At the r2SCAN level, the (110) perovskite cupric selenite surface (Pnma) (O-terminated, with Se, O, O and 2 Cu beneath, from the bulk band edges) shows an electron affinity of 5.64 eV.

According to r²SCAN+U, the (010) monoclinic Zn2WO4 surface (C2/c) (terminated by 2 O, with 2 Zn beneath, from the bulk band edges) has an electron affinity of 4.27 eV.

At the HSE06 level, the (33-1) surface of Zn3TeS2 (Cc) (ending in Zn2TeS2 over Zn, from the bulk band edges) shows an electron affinity of 3.52 eV.

According to r2SCAN, the (10-14) rhombohedral LiTbSe2 surface (R-3m) (LiTbSe2-terminated, with LiTbSe2 beneath, from the bulk band edges) (remark: 4f levels left out) has an electron affinity of 3.32 eV.

At the HSE06 level, the (100) tetragonal dizinc titanate surface (P4_322) (terminated by a half-occupied layer of Zn, with 2 O beneath, from the bulk band edges) shows an electron affinity of 2.31 eV.

At the HSE06 level, the (100) half-Heusler ZrPtSn surface (ZrSn-terminated, with Pt beneath, from the bulk band edges) shows an electron affinity of 3.25 eV.

According to HSE06, the (001) triclinic AgP15 surface (P-1) (P-terminated, with 2 P, 2 P, P and P beneath, from the bulk band edges) has an electron affinity of 3.86 eV.

At the HSE06 level, the (20-1) monoclinic Cu2In2Te3S surface (C2) (Te-terminated, with In, Te and In beneath, from the bulk band edges) shows an electron affinity of 4.17 eV.

At the r²SCAN+rVV10 level, the (110) tetragonal Mg4MnTe4Se surface (I-4) (terminated by a half-occupied layer of Mg, with Te beneath, from the bulk band edges) shows an electron affinity of 3.36 eV.

According to HSE06, the (110) beta-selenious anhydride surface (Pmc2_1) (O-terminated, with SeO beneath, from the bulk band edges) has an electron affinity of 3.30 eV.

At the r2SCAN level, the (0001) surface of CdZr4(PO4)6 (R-3) (ending in Zr over 3 O, from the bulk band edges) shows an electron affinity of 3.00 eV.

According to HSE06, the (100) Ruddlesden–Popper Sr2FeO3F surface (Sr2FeO3F-terminated, with Sr2FeO3F beneath, from the bulk band edges) has an electron affinity of 0.79 eV.

According to r2SCAN, the (101) surface of Ba2Cu2CoO2S2 (I4/mmm) (ending in half a plane of Ba over O, from the bulk band edges) has an electron affinity of 1.05 eV.

At the r2SCAN level, the (001) tetragonal Sr2Fe2OSe2F2 surface (I4/mmm) (terminated by a half-occupied layer of Se, with Fe2O beneath, from the bulk band edges) shows an electron affinity of 4.86 eV.

At the r²SCAN+rVV10 level, the (001) tetragonal In2AsP surface (P-4m2) (terminated by a half-occupied layer of In, with P beneath, from the bulk band edges) shows an electron affinity of 4.34 eV.

At the r²SCAN+rVV10 level, the (001) tetragonal Ba4Ga4SnSe12 surface (P-42_1c) (terminated by 2 Se, with 2 Se beneath, from the bulk band edges) shows an electron affinity of 4.03 eV.

At the r2SCAN level, the (110) cubic Zn4B6O13 surface (I-43m) (terminated by a half-occupied layer of B, with 2 O beneath, from the bulk band edges) shows an electron affinity of 3.74 eV.

At the HSE06 level, the (0001) CdI2-type magnesium diiodide surface (P-3m1) (I-terminated, with Mg beneath, from the bulk band edges) shows an electron affinity of 2.50 eV.

At the r2SCAN level, the (110) tetragonal CsAgF3 surface (I4/mcm) (terminated by a half-occupied layer of Cs, with F beneath, from the bulk band edges) shows an electron affinity of 4.56 eV.

At the r2SCAN level, the (100) tetragonal BaSr2GaO4F surface (I4/mcm) (Sr-terminated, with 2 O beneath, from the bulk band edges) shows an electron affinity of -2.93 eV.

According to HSE06, the (010) double perovskite Sr2TmSbO6 surface (O-terminated, with O and SrO beneath, from the bulk band edges) (remark: 4f levels left out) has an electron affinity of 1.76 eV.

At the HSE06 level, the (100) triclinic C21H13CdNO4 surface (P-1) (terminated by H (out of C2H), with 2 C (out of C2H) and C2OH beneath, from the bulk band edges) shows an electron affinity of 3.04 eV.

At the HSE06 level, the (001) orthorhombic AlSiP3 surface (Pnma) (terminated by 2 P, with P beneath, from the bulk band edges) shows an electron affinity of 4.49 eV.

At the r²SCAN+U level, the (10-4) monoclinic vanadium(IV) carbonate surface (P2_1/c) (O-terminated, with O and O beneath, from the bulk band edges) shows an electron affinity of 6.94 eV.

According to HSE06, the (010) monoclinic lithium bisulfate surface (P2_1/c) (terminated by Li (out of LiO), with O (out of LiO) and O beneath, from the bulk band edges) has an electron affinity of 0.57 eV.

At the r2SCAN level, the (10-1) surface of YSnF7 (P21/c) (ending in YF2 over 3 F, from the bulk band edges) shows an electron affinity of 3.44 eV.

According to HSE06, the (100) tetragonal GaRuSbO6 surface (P4_2nm) (terminated by O (out of 3 O), with 2 O (out of 3 O) and GaRuSb beneath, from the bulk band edges) has an electron affinity of 4.78 eV.

According to HSE06, the (20-1) monoclinic Ca2FeN2 surface (C2/m) (Ca-terminated, with CaN2 beneath, from the bulk band edges) has an electron affinity of 1.24 eV.

At the r2SCAN level, the (100) cubic Zn3BeS4 surface (P-43m) (terminated by a half-occupied layer of Zn, with 2 S beneath, from the bulk band edges) shows an electron affinity of 2.43 eV.

According to HSE06, the (20-1) surface of Li2SeO4·H2O (P21) (ending in 2 H (out of O2H2) over O (out of O2H2), O, LiO, LiSe, H2O (out of O2H2), 2 O, 2 O (out of O2H2) and LiSe, from the bulk band edges) has an electron affinity of 2.10 eV.

At the r2SCAN level, the (010) surface of Yb2(C2O4)(HPO3)2·4H2O (P-1) (ending in H over O, O, H, H and P, from the bulk band edges) shows an electron affinity of 6.39 eV.

At the HSE06 level, the (100) surface of Au3TaTe4 (P-43m) (ending in half a plane of Au over 2 Te, from the bulk band edges) shows an electron affinity of 2.91 eV.